DFT results

* H₂Mg₂O₃, sheet: DFT (PBE) calculated energy gap 2.73 eV
* CCr₂N₂Ta in Amm2: r2SCAN meta-GGA calculated energy gap 0.00 eV
* GeSn2S3Se3 in Cm: HSE06 hybrid DFT calculated energy gap 1.26 eV
* FeO₆Pb₂Ta in Pmm2: DFT (PBEsol) (remark: not the ground state) calculated energy gap 0.00 eV
* ordered WS₁.₅Se₀.₅ in P-3m1: DFT (PBEsol) calculated energy gap 0.64 eV
* Mg₃S₅SeZn₃ in P3m1: HSE06@PBE calculated energy gap 2.88 eV
* CMoSi in I4mm, ε_biax = +1.6% in the (001) plane, all other strains zero: DFT (PBE) calculated energy gap 0.00 eV
* Ag₂K₃O₂Rb₃ in P-4m2: r2SCAN meta-GGA calculated energy gap 0.40 eV
* zinc-blende InSb in F-43m: mBJ+SOC calculated energy gap 0.24 eV [lab value: band gap = 0.18 eV (sphalerite, at Γ)]
* CdMg₂Te₄Zn in Cm: HSE06@PBE calculated energy gap 2.18 eV
* cuprite (Cu₂O), uniaxial strain ∥ [110]: -1%: DFT (PBEsol) calculated energy gap 0.51 eV [lab value: unstrained Cu2O (Pn-3m): band gap = 2.0 eV (bulk)]
* Al₄AuPd in R-3m: DFT (PBE) calculated energy gap 0.00 eV